According to DFT (r2SCAN), IrNiTe6 [R-3] has a nearest neighbours (Ni–Te) of 2.60 Å and a nearest neighbours (Ir–Te) of 2.65 Å.